{"formula": "cubic AgCr₂Te₄", "sg": "Fd-3m", "xc": "r2SCAN", "E_form [eV per atom]": -0.38}